First-principles data

r2SCAN on HSE06 geometries predicts that a complex of an interstitial hydrogen atom and a strontium atom occupying a hafnium lattice site in ferroelectric orthorhombic hafnia (charge 0, spin 1/2, about C1 symmetry, nucleus: Hf with 7 O at 2.02 to 2.24 Å, 3.1 Å from the atom with the most spin) (remark: this charge is never the stable one; the electron may be partly the host's own) has a spin-up minus spin-down electron count in the atom's Voronoi cell of -0.005 electrons.
PBEsol on HSE06 geometries gives an interstitial silver atom in 4H-silicon carbide (4H polytype, charge 0, spin 1/2, about Cs symmetry, nucleus: Si with 3 C at 1.79 to 1.96 Å, 1 Ag at 2.15 Å and 3 Si at 2.44 to 2.55 Å, with the most spin) (remark: this charge is never the stable one) a spin-up minus spin-down electron count in the atom's Voronoi cell of 0.273 electrons.
r2SCAN on HSE06 geometries gives La on Zr's site next to a vacancy of O in monoclinic ZrO2 (space group P21/c) (charge -2, spin 1/2, on the O site with 3 Zr at a mean 2.09 Å, about C1 symmetry, nucleus: Zr with 6 O at 2.05 to 2.35 Å, 3.31 Å from the atom with the most spin) a spin-up minus spin-down electron count in the atom's Voronoi cell of -0.019 electrons.
DD-PBE0 on HSE06 geometries gives Hf on La's site next to a vacancy of O in hexagonal La2O3 (space group P-3m1) (charge 0, spin 1/2, on the O site with 4 La at a mean 2.39 Å, about Cs symmetry, nucleus: La with 7 O at 2.37 to 2.78 Å, 3.86 Å from the atom with the most spin) (remark: this charge is never the stable one) a spin-up minus spin-down electron count in the atom's Voronoi cell of 0.040 electrons.
DD-PBE0 on HSE06 geometries predicts that a palladium atom occupying a tin lattice site in rutile stannic oxide (space group P42/mnm, No. 136) (charge +1, spin 1/2, about C2v symmetry, nucleus: Sn with 6 O at 2.02 to 2.27 Å, 2.27 Å from the atom with the most spin, mean of 2 alike) has a spin-up minus spin-down electron count in the atom's Voronoi cell of -0.005 electrons.
HSE predicts that a complex of a tantalum atom occupying a hafnium lattice site and a scandium atom occupying a hafnium lattice site in ordered Hf0.5Zr0.5O2 (space group Pc, No. 7) (polar orthorhombic phase, Hf and Zr in alternate (001) planes, charge -1, spin 1/2, about C1 symmetry, nucleus: Ta with 7 O at 2.04 to 2.28 Å, part of the defect and with the most spin) has a spin-up minus spin-down electron count in the atom's Voronoi cell of 0.692 electrons, a net s-electron spin within the atom's projector augmented-wave sphere of 0.082 electrons, a net p-electron spin within the atom's projector augmented-wave sphere of 0.001 electrons, a d-orbital spin population in the atom's PAW sphere of 0.689 electrons and a f-projected spin magnetization within the atom's PAW sphere of 0.001 electrons.
DD-PBE0 on HSE06 geometries gives a complex of an interstitial chromium atom and a substitutional gold atom in silicon (charge 0, spin 3/2, about C3v symmetry, nucleus: Si with 3 Si at 2.35 to 2.36 Å, 1 Au at 2.50 Å and 1 Cr at 2.69 Å, 2.69 Å from the atom with the most spin, mean of 3 alike) (remark: may be spin-contaminated; sensitive to the k-mesh) a spin-up minus spin-down electron count in the atom's Voronoi cell of -0.101 electrons.
r2SCAN on HSE06 geometries predicts that Au on C's site in C (space group Fd-3m) (charge +2, spin 1/2, about C3v symmetry, nucleus: Au with 7 C at 1.89 to 2.54 Å, part of the defect, 1.89 Å from the atom with the most spin) has a spin-up minus spin-down electron count in the atom's Voronoi cell of 0.159 electrons.